Sc6SiGeC2 (space group Fm-3m)
functional: mBEEF
heat of formation: -0.76 eV per atom

MoZnB4 (space group Immm)
functional: DFT-LDA
remark: doubtful: it includes the strain energy of another functional's geometry
heat of formation: -0.02 eV per atom

CaLa2AgAl3Ge2 (space group Amm2)
functional: AM05
heat of formation: -0.56 eV per atom

Ti2RuCu (space group Fm-3m)
functional: r²SCAN+rVV10
heat of formation: -0.41 eV per atom

ordered Cs0.5K0.5S (space group Imm2)
functional: r2SCAN meta-GGA
heat of formation: -1.09 eV per atom

SrInF5 (space group P-1)
functional: DFT (PBEsol)
heat of formation: -3.00 eV per atom

MoWGe2Si2 (space group Cmmm)
functional: r2SCAN meta-GGA
heat of formation: -0.16 eV per atom

Na2BiIO6 (space group Fm-3m)
functional: r2SCAN meta-GGA
remark: doubtful: two programs disagree under PBEsol
heat of formation: -1.14 eV per atom